compound	space group	method	formation enthalpy [eV/atom]
Zr6O	R-3	r²SCAN	-0.88